Calculated properties

tetragonal TiCoIrAg in P4_222 was studied in DFT (PBEsol), where its formation energy equals -0.10 eV/atom.
orthorhombic La3LuRu4Sn2 in Amm2 was studied in DFT (PBEsol), where its formation energy equals -0.34 eV/atom.